Computed values

1. Co3IrSe8 (C2/m): r²SCAN+rVV10 net magnetic moment 0.00 μB per atom
2. Rb2NpSi3O9 (P63/m): r²SCAN+U net magnetic moment 0.00 μB per atom
3. NaFeCl14 (P1): r²SCAN+rVV10 net magnetic moment 0.00 μB per atom
4. Sr3Zn (Pnma): r2SCAN meta-GGA net magnetic moment 0.04 μB per atom
5. NaFe2(HPO4)(PO4) (P-1): r²SCAN+U net magnetic moment 0.00 μB per atom
6. EuCu9Sn4 (I4/mcm): r2SCAN meta-GGA net magnetic moment 0.50 μB per atom
7. MnAl2 (I41/amd): r2SCAN meta-GGA net magnetic moment 0.94 μB per atom
8. ScCrO3 (Pnma): r²SCAN+U net magnetic moment 0.00 μB per atom
9. CoPd12Au3 (P4/mmm): r2SCAN meta-GGA net magnetic moment 0.34 μB per atom
10. RaReO4 (I41/a): r2SCAN meta-GGA net magnetic moment 0.00 μB per atom
11. BaCa2Al (P4/mmm): r2SCAN meta-GGA net magnetic moment 0.00 μB per atom
12. Zr5Cr (C2/m): r2SCAN meta-GGA net magnetic moment 0.00 μB per atom
13. LaMnIn4 (Pmma): r2SCAN meta-GGA net magnetic moment 0.00 μB per atom
14. ordered Ba0.0625Sr0.75Ca0.1875 (P4/mmm): r2SCAN meta-GGA net magnetic moment 0.17 μB per atom
15. Ti2PtCuGa2 (P-6m2): r2SCAN meta-GGA net magnetic moment 0.27 μB per atom
16. Cs2LiHg3F12 (R-3): r2SCAN meta-GGA net magnetic moment 0.00 μB per atom
17. CsRb2EuF6 (C2/m): r2SCAN meta-GGA net magnetic moment 0.60 μB per atom
18. Sr2CoIrO6 (P-1): r²SCAN+U net magnetic moment 0.00 μB per atom
19. CrMnPt6 (P-6m2): r2SCAN meta-GGA net magnetic moment 0.00 μB per atom
20. Na3Sr2UO6 (C2/m): r²SCAN+U net magnetic moment 0.08 μB per atom
21. Na3U2PuS6 (C2/m): r2SCAN meta-GGA net magnetic moment 0.92 μB per atom
22. MnFeZnGa (I-4m2): r2SCAN meta-GGA net magnetic moment 1.34 μB per atom
23. Ti2VGa (P4/mmm): r2SCAN meta-GGA net magnetic moment 0.00 μB per atom
24. chromium orthovanadate (Imma): r²SCAN+U net magnetic moment 0.00 μB per atom
25. Pd3Cu (Imm2): r2SCAN meta-GGA net magnetic moment 0.17 μB per atom
26. V3Mo (Fm-3m): r2SCAN meta-GGA net magnetic moment 0.00 μB per atom
27. La2NiIrO6 (P-1): r²SCAN+U net magnetic moment 0.00 μB per atom
28. Cs2AgCu2Br6 (C2/m): r²SCAN+U+rVV10 net magnetic moment 0.00 μB per atom
29. Hf3Fe8In (R3m): r2SCAN meta-GGA net magnetic moment 1.30 μB per atom
30. Zr6GeTe2 (P-62m): r2SCAN meta-GGA net magnetic moment 0.13 μB per atom
31. NiPd2Cu (R-3m): r2SCAN meta-GGA net magnetic moment 0.33 μB per atom
32. Mn2Ge (P-62m): r2SCAN meta-GGA net magnetic moment 2.09 μB per atom